[DFT (r2SCAN)] NaBaB5O9 (P21/c): modulus of rigidity (G) = 24.6 GPa, Young modulus = 60.1 GPa, Poisson's ratio = 0.22, mass per unit volume = 3.18 g cm⁻³, bulk modulus (K) = 30.3 GPa, universal anisotropic index = 2.6; vs experiment: density 3.232 g/cm³ (calculated from X-ray cell, X-ray diffraction)
[DFT (r2SCAN)] MgCuAuIn (#216): modulus of rigidity (G) = 21.6 GPa, Young modulus = 60.3 GPa, Poisson's ratio = 0.40, mass per unit volume = 9.64 g cm⁻³, bulk modulus (K) = 97.8 GPa, universal anisotropic index = 19
[DFT (r2SCAN)] Y₃Pd₂ (#148): modulus of rigidity (G) = 9.2 GPa, Young modulus = 26.4 GPa, Poisson's ratio = 0.44, mass per unit volume = 6.49 g cm⁻³, bulk modulus (K) = 70.9 GPa, universal anisotropic index = 7.4
[DFT (r2SCAN)] La₂PdAl₃ (#166): modulus of rigidity (G) = 41.9 GPa, Young modulus = 107 GPa, Poisson's ratio = 0.28, mass per unit volume = 6.00 g cm⁻³, bulk modulus (K) = 79.5 GPa, universal anisotropic index = 0.12
[DFT (r2SCAN)] Zr₂Au (#139): modulus of rigidity (G) = 47.3 GPa, Young modulus = 126 GPa, Poisson's ratio = 0.34, mass per unit volume = 9.93 g cm⁻³, bulk modulus (K) = 128 GPa, universal anisotropic index = 0.86
[DFT (r2SCAN)] CoPt₆Al (#123): modulus of rigidity (G) = 90.1 GPa, Young modulus = 241 GPa, Poisson's ratio = 0.34, mass per unit volume = 17.8 g cm⁻³, bulk modulus (K) = 246 GPa, universal anisotropic index = 0.31
[DFT (r2SCAN)] LaGaOS₂ (#29): modulus of rigidity (G) = 36.7 GPa, Young modulus = 91.7 GPa, Poisson's ratio = 0.25, mass per unit volume = 4.75 g cm⁻³, bulk modulus (K) = 60.3 GPa, universal anisotropic index = 0.24
[r2SCAN+U] Co₃(PO₄)₂·H₂O (#14): modulus of rigidity (G) = 30.4 GPa, Young modulus = 80.1 GPa, Poisson's ratio = 0.32, mass per unit volume = 3.58 g cm⁻³, bulk modulus (K) = 71.5 GPa, universal anisotropic index = 0.21
[DFT (r2SCAN)] Zr₃Co (#63): modulus of rigidity (G) = 40.0 GPa, Young modulus = 106 GPa, Poisson's ratio = 0.32, mass per unit volume = 6.93 g cm⁻³, bulk modulus (K) = 99.5 GPa, universal anisotropic index = 0.15; vs experiment: density 7.07 g/cm³ (PuBr3 (BRe3) type)
[DFT (r2SCAN)] Ca₃InN₃ (#63): modulus of rigidity (G) = 46.7 GPa, Young modulus = 117 GPa, Poisson's ratio = 0.25, mass per unit volume = 3.85 g cm⁻³, bulk modulus (K) = 77.6 GPa, universal anisotropic index = 0.07
[r2SCAN+rVV10] LaTe₂ (#129): modulus of rigidity (G) = 28.0 GPa, Young modulus = 72.4 GPa, Poisson's ratio = 0.29, mass per unit volume = 6.86 g cm⁻³, bulk modulus (K) = 58.5 GPa, universal anisotropic index = 0.24; vs experiment: density 6.82 g/cm³ (Fe2As structure)
[DFT (r2SCAN)] ordered LiTa₀.₅Nb₀.₅O₃ (#146): modulus of rigidity (G) = 79.1 GPa, Young modulus = 196 GPa, Poisson's ratio = 0.24, mass per unit volume = 6.05 g cm⁻³, bulk modulus (K) = 124 GPa, universal anisotropic index = 0.04
[DFT (r2SCAN)] YFe₂Al₁₀ (#63): modulus of rigidity (G) = 75.6 GPa, Young modulus = 182 GPa, Poisson's ratio = 0.20, mass per unit volume = 3.91 g cm⁻³, bulk modulus (K) = 102 GPa, universal anisotropic index = 0.10
[DFT (r2SCAN)] LaMn₂GeN (#63): modulus of rigidity (G) = 66.8 GPa, Young modulus = 163 GPa, Poisson's ratio = 0.22, mass per unit volume = 6.69 g cm⁻³, bulk modulus (K) = 95.9 GPa, universal anisotropic index = 0.09
[r2SCAN+rVV10] Ga₂BiAs (#122): modulus of rigidity (G) = 34.8 GPa, Young modulus = 86.9 GPa, Poisson's ratio = 0.25, mass per unit volume = 6.60 g cm⁻³, bulk modulus (K) = 57.3 GPa, universal anisotropic index = 0.48
[DFT (r2SCAN)] Zr₃NiRhCuAl₃ (#174): modulus of rigidity (G) = 69.8 GPa, Young modulus = 180 GPa, Poisson's ratio = 0.29, mass per unit volume = 6.47 g cm⁻³, bulk modulus (K) = 145 GPa, universal anisotropic index = 1.2
[DFT (r2SCAN)] Zr₃Ta (#59): modulus of rigidity (G) = 39.6 GPa, Young modulus = 106 GPa, Poisson's ratio = 0.34, mass per unit volume = 8.67 g cm⁻³, bulk modulus (K) = 109 GPa, universal anisotropic index = 0.94
[DFT (r2SCAN)] hP16-WB3 (P63/mmc): modulus of rigidity (G) = 254 GPa, Young modulus = 594 GPa, Poisson's ratio = 0.17, mass per unit volume = 9.81 g cm⁻³, bulk modulus (K) = 298 GPa, universal anisotropic index = 0.17
[DFT (r2SCAN)] SrPdPt₄ (#187): modulus of rigidity (G) = 73.5 GPa, Young modulus = 192 GPa, Poisson's ratio = 0.31, mass per unit volume = 14.5 g cm⁻³, bulk modulus (K) = 166 GPa, universal anisotropic index = 0.11
[DFT (r2SCAN)] Ga8SbAs7 (F-43m): modulus of rigidity (G) = 45.3 GPa, Young modulus = 111 GPa, Poisson's ratio = 0.23, mass per unit volume = 5.32 g cm⁻³, bulk modulus (K) = 69.1 GPa, universal anisotropic index = 0.41
[DFT (r2SCAN)] Mg₄Pt₂Ga₃ (#12): modulus of rigidity (G) = 42.2 GPa, Young modulus = 108 GPa, Poisson's ratio = 0.28, mass per unit volume = 7.23 g cm⁻³, bulk modulus (K) = 78.6 GPa, universal anisotropic index = 0.80
[r2SCAN+rVV10] La₃GeI₃ (#214): modulus of rigidity (G) = 19.7 GPa, Young modulus = 49.8 GPa, Poisson's ratio = 0.26, mass per unit volume = 5.71 g cm⁻³, bulk modulus (K) = 34.7 GPa, universal anisotropic index = 1.8
[DFT (r2SCAN)] Mn₅Sb₄ (#87): modulus of rigidity (G) = 20.2 GPa, Young modulus = 52.0 GPa, Poisson's ratio = 0.29, mass per unit volume = 6.25 g cm⁻³, bulk modulus (K) = 40.4 GPa, universal anisotropic index = 1.6
[DFT (r2SCAN)] MnFeGa (Pnma): modulus of rigidity (G) = 70.0 GPa, Young modulus = 177 GPa, Poisson's ratio = 0.26, mass per unit volume = 7.57 g cm⁻³, bulk modulus (K) = 125 GPa, universal anisotropic index = 0.63